Calculated properties

Compound; Space group; Theory; Remark; Energy of formation [eV/atom]
LaPtGaN; P4/nmm; DFT-r2SCAN; -; -1.15
WRuSiGe3; Cm; rev-vdW-DF2; doubtful: it includes the strain energy of another functional's geometry; -0.01
C2Hf2In2TiV3; Fmmm, orthorhombic; DFT-r2SCAN; -; -0.42
Br4Cl2LuRb3; P-1, triclinic; MS1; -; -2.08
Ga4N3P; R3m, rhombohedral; DFT-PBEsol; -; -0.34
AlBi2Ga2P; I-4m2, tetragonal; DFT (LDA); doubtful: it includes the strain energy of another functional's geometry; -0.01
GeTe2Y3; P-3m1, trigonal; WC; -; -1.36
Y4AgIn; P4/mmm; DFT-HSE06; doubtful: it includes the strain energy of another functional's geometry; -0.30